Calculated properties

PW91 run on YScInN3 [Imm2] (remark: doubtful) finished: hole eff. mass (directional harmonic avg.) = 0.617 m0